Calculated properties

LAK on r2SCAN geometries run on amorphous InGaZnO4, 24 In atoms, defect-free, quenched sample 7 (remark: such values missed their lab check, which had only other elements; a learned potential made the glass) finished: average magnitude of the ¹¹⁵In quadrupole coupling constant C_Q over all In atoms = 200 MHz, mean absolute ¹¹⁵In C_Q of the 12 InO5 sites = 181 MHz, mean absolute ¹¹⁵In C_Q of the 10 InO6 sites = 219 MHz